r²SCAN gives LiMg₄Os₂H₁₃(10-10) surface [P6₃/mmc] (outermost layer half a layer of Mg₄H₆, subsurface 4 H) a surface energy of 0.52 J/m2.
r²SCAN predicts that KNH₂SO₃(011) surface [Pbcm] (outermost layer H, subsurface N, H (out of HO), O (out of HO), O, S, O and 2 K) has a surface energy of 0.22 J/m2.
r²SCAN predicts that RbCuO₂(010) surface [Cmcm] (outermost layer Rb, subsurface 2 O) has a surface energy of 0.32 J/m2.
r²SCAN predicts that α-TiPt(100) surface (outermost layer TiPt, subsurface TiPt) has a surface energy of 1.93 J/m2.
r²SCAN gives the (0001) surface of YNiAl4Ge2 [R-3m] (ending in half a plane of Y over Ge) a surface energy of 1.59 J/m2.
r²SCAN gives NiPt₃(100) surface [P4/mmm] (outermost layer half a layer of NiPt, subsurface 2 Pt) a surface energy of 2.03 J/m2.
r²SCAN+rVV10 predicts that Cd₄Te₂SeS(102) surface [I-42m] (outermost layer Cd₄Te₂SeS, subsurface Cd₄Te₂SeS) has a surface energy of 0.40 J/m2.
r²SCAN predicts that CuNiF₅(001) surface [P-1] (outermost layer half a layer of NiF, subsurface F) has a surface energy of 0.89 J/m2.